Relaxed structures from a DFT study of these cases:
- a Si dangling bond (backed by three C) with P in place of the Si near the interface of Al2O3 on 4H-SiC(0001)
- a Si dangling bond (backed by three C) near the interface of Al2O3 on 4H-SiC(0001)

They can include metastable forms and reference structures, such as a clean host or a free molecule. Learned potentials proposed many of the starting structures, and made any amorphous part.

A periodic cell (Al50C75H3O81PSi74, charge -1, net moment 1 μB), relaxed in HSE06:
284
Lattice="11.0974 0 0 -0.4268 11.0892 0 0.2194 0.2714 24.2736" pbc="T T T"
C 8.163 0.785 0.126
C 10.313 3.071 0.224
C 7.3 3.735 0.217
C 4.269 4.427 0.183
C 6.472 6.644 0.229
C 0.422 8.197 0.21
C 5.572 9.616 0.186
C 0.043 0.078 0.29
C 5.161 1.506 0.323
C 3.416 7.506 0.281
C 8.664 8.901 0.256
C 2.574 10.469 0.275
C 2.202 2.326 0.374
C 1.277 5.225 0.37
C 9.447 5.967 0.431
Si 6.471 0.254 0.813
Si 8.593 2.509 0.799
Si 4.725 6.18 0.775
Si 6.88 8.39 0.8
Si 0.446 1.828 0.888
Si 5.594 3.258 0.853
Si 7.718 5.437 0.911
Si 1.689 7.005 0.874
Si 3.906 9.199 0.91
Si 0.86 9.888 0.89
Si 8.987 10.669 0.863
Si 3.476 1.061 0.991
Si 2.622 4.044 1.008
Si 9.9 7.689 0.995
Si 10.693 4.729 1.06
C 6.457 0.285 2.729
C 8.588 2.51 2.727
C 4.723 6.214 2.709
C 6.893 8.427 2.717
C 3.46 1.047 2.832
C 0.479 1.792 2.779
C 5.59 3.258 2.755
C 7.72 5.459 2.793
C 1.737 6.957 2.777
C 9.869 7.695 2.846
C 3.877 9.195 2.781
C 0.902 9.914 2.779
C 9.01 10.656 2.758
C 2.605 4.014 2.851
C 10.706 4.73 2.887
Si 1.743 0.547 3.426
Si 9.857 1.291 3.401
Si 6.88 2.017 3.373
Si 3.9 2.778 3.443
Si 8.984 4.222 3.439
Si 6.005 4.985 3.395
Si 3.034 5.749 3.423
Si 8.148 7.193 3.413
Si 5.172 7.938 3.365
Si 2.173 8.682 3.42
Si 10.287 9.431 3.426
Si 7.304 10.151 3.385
Si 4.332 10.9 3.421
Si 0.898 3.499 3.468
Si 0.049 6.467 3.467
C 1.748 0.545 5.309
C 9.86 1.291 5.296
C 6.872 2.02 5.277
C 3.89 2.768 5.32
C 0.901 3.498 5.337
C 8.996 4.233 5.32
C 6.009 4.986 5.289
C 3.033 5.733 5.31
C 0.047 6.461 5.338
C 8.147 7.199 5.3
C 5.165 7.939 5.271
C 2.176 8.679 5.309
C 10.287 9.429 5.309
C 7.3 10.152 5.281
C 4.316 10.898 5.302
Si 6.449 0.295 5.922
Si 3.457 1.038 5.938
Si 8.571 2.509 5.938
Si 5.601 3.259 5.928
Si 7.718 5.475 5.928
Si 4.74 6.22 5.931
Si 9.857 7.7 5.934
Si 6.868 8.432 5.922
Si 3.888 9.171 5.929
Si 0.897 9.912 5.945
Si 9.003 10.657 5.931
Si 0.471 1.773 5.951
Si 2.608 4.002 5.95
Si 10.71 4.729 5.953
Si 1.754 6.955 5.953
C 6.439 0.29 7.801
C 3.455 1.038 7.809
C 0.483 1.772 7.822
C 8.572 2.51 7.821
C 5.605 3.262 7.809
C 2.607 3.999 7.823
C 10.711 4.727 7.828
C 7.73 5.48 7.804
C 4.743 6.218 7.815
C 1.752 6.948 7.831
C 9.859 7.7 7.805
C 6.865 8.43 7.804
C 3.882 9.171 7.818
C 0.898 9.906 7.826
C 9.004 10.657 7.812
Si 5.163 1.534 8.435
Si 4.316 4.486 8.45
Si 9.436 5.976 8.444
Si 8.573 8.926 8.441
Si 8.134 0.782 8.45
Si 2.188 2.272 8.501
Si 10.296 2.984 8.45
Si 7.31 3.768 8.459
Si 1.326 5.216 8.464
Si 6.455 6.702 8.457
Si 3.46 7.446 8.457
Si 0.467 8.178 8.455
Si 5.59 9.656 8.461
Si 2.604 10.416 8.459
Si 10.721 11.151 8.462
C 8.11 0.767 10.343
C 5.185 1.542 10.302
C 2.244 2.294 10.348
C 10.271 2.958 10.319
C 4.333 4.496 10.338
C 9.46 5.984 10.311
C 6.468 6.695 10.339
C 3.452 7.442 10.35
C 0.475 8.173 10.345
C 8.565 8.919 10.31
C 10.702 11.142 10.344
C 7.321 3.791 10.364
C 1.33 5.204 10.364
C 5.581 9.642 10.362
C 2.609 10.43 10.359
Si 8.558 2.49 10.9
Si 5.623 3.263 10.913
Si 2.624 3.979 10.939
Si 10.7 4.704 10.937
Si 4.763 6.217 10.941
Si 8.982 10.638 10.921
Si 6.397 0.283 10.977
Si 3.473 1.09 10.956
Si 7.789 5.528 11.029
Si 1.747 6.919 10.961
Si 9.853 7.712 10.956
Si 6.873 8.41 10.994
Si 3.868 9.165 10.953
Si 0.903 9.903 10.95
P 0.175 1.684 11.253
H 4.733 6.205 12.433
O 10.583 4.673 12.519
O 6.162 0.307 12.601
O 3.643 1.167 12.646
O 8.405 2.501 12.56
O 5.624 3.201 12.587
O 2.795 4.03 12.628
O 1.834 6.875 12.626
O 9.746 7.878 12.611
O 6.908 8.261 12.593
O 3.739 9.248 12.609
O 0.898 9.681 12.59
O 9.004 10.607 12.557
O 8.01 5.69 12.664
Al 4.043 2.924 13.539
Al 8.12 7.419 13.549
Al 4.231 10.832 13.453
Al 9.632 1.096 13.569
Al 9.353 4.128 13.649
Al 2.008 8.493 13.652
Al 10.138 9.447 13.666
Al 6.927 2.393 13.764
Al 2.555 5.423 13.915
O 10.318 2.658 14.144
O 10.488 11.14 14.34
O 7.994 1.041 14.545
O 5.166 2 14.641
O 7.745 3.794 14.61
O 8.708 8.885 14.623
O 2.719 10.146 14.596
O 3.938 4.408 14.727
O 2.873 7.089 14.718
O 0.469 8.786 14.76
Al 1.08 11.048 14.84
O 2.016 1.668 14.903
Al 0.701 2.801 15.041
O 1.271 4.554 14.957
O 9.768 5.26 15.046
O 5.133 10.524 15.149
O 7.612 6.826 15.242
Al 7.97 5.157 15.723
Al 6.724 11.207 15.731
Al 0.147 5.494 15.966
Al 3.812 9.634 16.06
Al 4.768 1.358 16.222
Al 8.146 8.385 16.215
Al 4.441 4.385 16.408
Al 2.834 7.168 16.471
O 10.96 2.403 16.642
O 0.969 6.901 16.614
Al 0.367 8.627 16.574
O 0.569 10.669 16.604
O 6.22 4.389 16.776
O 4.523 8.021 16.821
O 2.302 8.889 16.843
O 6.426 1.387 16.88
O 7.365 10.025 16.875
O 3.467 11.131 17.038
O 4.064 2.76 17.125
O 9.702 8.46 17.155
O 8.89 5.077 17.319
O 3.251 5.539 17.261
Al 0.228 0.941 17.537
O 0.346 4.716 17.632
Al 6.849 2.955 17.684
Al 10.042 3.576 17.75
O 7.289 7.458 17.718
Al 1.908 10.437 17.85
O 8.528 2.643 18.094
Al 5.624 7.79 18.195
O 1.83 1.089 18.378
Al 1.881 5.166 18.404
Al 8.64 6.487 18.358
Al 3.274 2.095 18.55
O 9.651 11.242 18.533
O 0.577 9.074 18.63
Al 7.126 10.326 18.66
O 5.55 9.489 18.886
Al 9.896 9.071 18.968
O 2.375 3.544 19.188
O 10.622 2.639 19.25
O 2.699 9.985 19.342
Al 9.149 1.473 19.396
O 6.164 3.462 19.363
O 9.813 7.247 19.425
O 7.369 0.819 19.547
O 4.595 1.186 19.484
O 5.358 6.465 19.514
O 8.192 9.322 19.607
O 1.694 6.427 19.682
Al 4.306 10.468 19.669
O 8.13 5.521 19.765
Al 1.777 8.422 19.837
Al 6.474 5.12 19.94
Al 1.013 2.836 20.11
Al 5.918 2.051 20.448
O 3.369 8.119 20.619
Al 9.424 6.295 20.925
O 10.203 9.7 20.97
O 1.512 1.368 21.053
Al 4.425 6.886 21.057
O 9.61 1.156 21.203
O 0.687 4.174 21.2
Al 1.504 5.809 21.426
Al 8.511 9.193 21.407
O 4.503 10.316 21.437
Al 11.147 0.265 21.499
O 1.364 9.088 21.525
O 4.418 2.552 21.614
O 3.423 5.467 21.608
O 11.018 6.843 21.734
O 8.272 7.404 21.709
O 7.201 2.34 21.792
O 6.447 5.148 21.78
O 5.72 7.872 21.86
O 9.245 4.697 22.017
Al 3.022 9.324 22.047
O 7.257 10.358 21.971
Al 2.984 1.441 22.134
Al 8.252 0.941 22.383
Al 7.654 3.957 22.523
Al -0.017 8.53 22.53
Al 5.742 9.591 22.494
Al 3.937 4.06 22.627
Al 6.881 6.784 22.574
Al 10.839 4.215 22.741
O 2.755 10.96 23.047
O 3.525 8.055 23.144
O 9.347 9.138 23.131
O 0.373 0.334 23.151
O 2.606 2.811 23.193
O 1.223 5.264 23.229
H 5.355 1.773 23.503
H 9.717 6.285 23.617

A periodic cell (Al50C75H3O81PSi74, charge -2), relaxed in HSE06:
284
Lattice="11.0974 0 0 -0.4268 11.0892 0 0.2194 0.2714 24.2736" pbc="T T T"
C 8.167 0.785 0.125
C 10.316 3.072 0.224
C 7.304 3.736 0.215
C 4.272 4.427 0.182
C 6.476 6.645 0.227
C 0.425 8.199 0.21
C 5.574 9.616 0.185
C 0.046 0.08 0.29
C 5.164 1.507 0.322
C 3.418 7.507 0.279
C 8.668 8.902 0.256
C 2.577 10.47 0.273
C 2.205 2.327 0.373
C 1.28 5.227 0.37
C 9.45 5.969 0.432
Si 6.475 0.254 0.815
Si 8.597 2.51 0.801
Si 4.728 6.181 0.777
Si 6.884 8.391 0.802
Si 0.449 1.829 0.891
Si 5.598 3.259 0.855
Si 7.721 5.438 0.913
Si 1.692 7.007 0.877
Si 3.909 9.2 0.912
Si 0.863 9.889 0.893
Si 8.991 10.67 0.866
Si 3.479 1.062 0.992
Si 2.624 4.045 1.009
Si 9.903 7.691 0.999
Si 10.697 4.73 1.062
C 6.462 0.286 2.727
C 8.592 2.511 2.727
C 4.728 6.215 2.707
C 6.898 8.428 2.716
C 3.463 1.048 2.83
C 0.482 1.793 2.779
C 5.595 3.259 2.753
C 2.608 4.016 2.85
C 7.724 5.46 2.793
C 1.74 6.96 2.778
C 9.874 7.697 2.848
C 3.88 9.195 2.78
C 0.905 9.916 2.779
C 9.015 10.657 2.758
C 10.71 4.73 2.888
Si 1.747 0.548 3.432
Si 9.861 1.292 3.408
Si 6.886 2.018 3.378
Si 3.904 2.78 3.445
Si 8.989 4.222 3.445
Si 6.009 4.986 3.399
Si 3.039 5.752 3.424
Si 8.152 7.193 3.418
Si 5.177 7.939 3.368
Si 2.176 8.684 3.426
Si 10.292 9.432 3.433
Si 7.31 10.152 3.39
Si 4.337 10.901 3.422
Si 0.902 3.499 3.474
Si 0.053 6.467 3.474
C 1.752 0.547 5.31
C 9.866 1.291 5.297
C 6.878 2.02 5.278
C 3.895 2.769 5.316
C 0.905 3.498 5.338
C 9.001 4.231 5.322
C 6.014 4.987 5.289
C 3.04 5.739 5.305
C 0.053 6.459 5.342
C 8.154 7.2 5.301
C 5.172 7.94 5.269
C 2.179 8.683 5.313
C 10.293 9.43 5.313
C 7.308 10.153 5.282
C 4.324 10.897 5.295
Si 6.455 0.295 5.927
Si 3.465 1.036 5.939
Si 5.605 3.259 5.934
Si 7.724 5.474 5.934
Si 4.747 6.222 5.935
Si 9.863 7.7 5.942
Si 6.874 8.433 5.927
Si 3.894 9.173 5.933
Si 9.01 10.659 5.944
Si 0.476 1.773 5.966
Si 8.579 2.507 5.95
Si 2.614 4.008 5.95
Si 10.715 4.726 5.965
Si 1.76 6.957 5.96
Si 0.9 9.917 5.96
C 6.446 0.289 7.8
C 3.468 1.032 7.794
C 0.495 1.774 7.83
C 8.583 2.508 7.828
C 5.61 3.262 7.809
C 2.615 4.012 7.807
C 10.717 4.722 7.837
C 7.738 5.479 7.804
C 4.753 6.221 7.813
C 1.758 6.951 7.833
C 9.867 7.699 7.809
C 6.874 8.431 7.803
C 3.89 9.171 7.818
C 0.9 9.912 7.839
C 9.013 10.659 7.821
Si 5.168 1.534 8.443
Si 8.581 8.928 8.45
Si 8.139 0.781 8.462
Si 2.221 2.282 8.506
Si 10.312 2.975 8.483
Si 7.317 3.765 8.466
Si 4.321 4.487 8.457
Si 1.334 5.214 8.469
Si 9.445 5.973 8.454
Si 6.465 6.702 8.46
Si 3.469 7.447 8.459
Si 0.474 8.183 8.465
Si 5.599 9.656 8.463
Si 2.611 10.423 8.463
Si 10.727 11.165 8.497
C 5.224 1.533 10.306
C 2.405 2.343 10.272
C 10.265 2.962 10.345
C 4.361 4.527 10.341
C 9.474 5.979 10.317
C 6.486 6.698 10.339
C 3.463 7.446 10.348
C 8.569 8.91 10.312
C 8.116 0.759 10.351
C 7.325 3.79 10.358
C 1.345 5.206 10.363
C 0.486 8.179 10.352
C 5.592 9.635 10.362
C 2.624 10.437 10.359
C 10.692 11.131 10.377
Si 3.494 1.113 10.938
Si 8.572 2.484 10.916
Si 5.632 3.268 10.906
Si 2.652 3.977 10.917
Si 10.719 4.692 10.947
Si 4.784 6.229 10.942
Si 3.875 9.169 10.949
Si 8.987 10.635 10.941
Si 6.413 0.276 10.977
Si 7.8 5.517 11.026
Si 1.757 6.919 10.956
Si 9.86 7.708 10.958
Si 6.886 8.405 10.995
Si 0.913 9.922 10.954
P 11.086 1.63 11.41
H 4.75 6.228 12.434
O 10.59 4.684 12.531
O 6.16 0.281 12.599
O 3.654 1.175 12.643
O 8.35 2.601 12.567
O 5.622 3.212 12.583
O 2.808 4.04 12.618
O 1.843 6.873 12.623
O 9.754 7.855 12.616
O 6.91 8.241 12.595
O 3.737 9.243 12.609
O 0.918 9.683 12.595
O 8.957 10.51 12.574
O 8.018 5.67 12.67
Al 4.223 10.837 13.435
Al 9.654 1.1 13.466
Al 4.046 2.93 13.518
Al 8.125 7.405 13.548
Al 9.323 4.131 13.626
Al 2.015 8.492 13.636
Al 10.118 9.438 13.655
Al 6.922 2.422 13.77
Al 2.554 5.419 13.895
O 10.284 2.665 14.152
O 10.477 11.136 14.313
O 7.989 1.049 14.508
O 5.167 2.022 14.643
O 7.727 3.803 14.649
O 8.716 8.861 14.634
O 2.718 10.143 14.597
O 3.932 4.413 14.724
O 2.872 7.088 14.715
O 0.467 8.785 14.751
Al 1.065 11.033 14.806
O 1.992 1.652 14.914
O 1.268 4.548 14.948
Al 0.681 2.793 15.016
O 9.758 5.272 15.042
O 7.592 6.828 15.25
O 5.12 10.551 15.159
Al 7.981 5.17 15.724
Al 6.734 11.22 15.705
Al 0.146 5.491 15.947
Al 3.802 9.639 16.054
Al 4.772 1.343 16.206
Al 8.138 8.381 16.215
Al 4.431 4.377 16.401
Al 2.829 7.165 16.463
O 10.952 2.405 16.642
O 0.962 6.899 16.608
Al 0.36 8.625 16.555
O 0.558 10.653 16.593
O 6.196 4.4 16.803
O 4.519 8.025 16.819
O 2.297 8.884 16.846
O 6.429 1.388 16.876
O 7.362 10.031 16.863
O 3.46 11.13 17.048
O 4.057 2.747 17.114
O 9.697 8.455 17.161
O 8.885 5.082 17.326
O 3.244 5.538 17.26
Al 0.221 0.93 17.505
O 0.339 4.719 17.625
Al 6.842 2.959 17.672
Al 10.037 3.577 17.743
O 7.287 7.466 17.727
Al 1.897 10.429 17.845
O 8.521 2.647 18.092
Al 5.619 7.792 18.19
O 1.813 1.081 18.372
Al 1.873 5.165 18.394
Al 8.641 6.493 18.357
Al 3.264 2.082 18.53
O 9.646 11.252 18.524
O 0.573 9.077 18.636
Al 7.125 10.332 18.647
O 5.55 9.491 18.884
Al 9.894 9.071 18.962
O 2.369 3.537 19.177
O 10.604 2.659 19.263
O 2.694 9.984 19.342
Al 9.146 1.481 19.39
O 6.165 3.461 19.367
O 9.811 7.251 19.431
O 7.364 0.82 19.548
O 4.587 1.187 19.485
O 5.356 6.466 19.513
O 8.192 9.332 19.603
O 1.69 6.423 19.68
Al 4.302 10.47 19.66
O 8.128 5.528 19.767
Al 1.774 8.421 19.835
Al 6.473 5.119 19.933
Al 1.008 2.836 20.102
Al 5.919 2.047 20.442
O 3.365 8.114 20.618
Al 9.422 6.297 20.925
O 10.203 9.703 20.971
O 1.51 1.37 21.05
Al 4.425 6.884 21.055
O 9.607 1.155 21.202
O 0.693 4.171 21.203
Al 1.505 5.808 21.424
Al 8.511 9.197 21.403
O 4.503 10.313 21.431
Al 11.145 0.268 21.498
O 1.364 9.086 21.526
O 4.419 2.552 21.616
O 3.424 5.465 21.607
O 11.017 6.842 21.735
O 8.272 7.408 21.71
O 7.201 2.339 21.793
O 6.449 5.149 21.778
O 5.72 7.871 21.858
O 9.247 4.698 22.017
Al 3.022 9.324 22.044
O 7.257 10.358 21.971
Al 2.982 1.443 22.13
Al 8.252 0.942 22.384
Al 7.655 3.958 22.522
Al -0.017 8.53 22.532
Al 5.741 9.591 22.493
Al 3.938 4.059 22.627
Al 6.882 6.784 22.573
Al 10.843 4.218 22.741
O 2.756 10.961 23.043
O 0.375 0.337 23.15
O 3.527 8.056 23.142
O 9.349 9.139 23.131
O 2.606 2.811 23.191
O 1.226 5.268 23.229
H 5.359 1.774 23.502
H 9.722 6.288 23.618
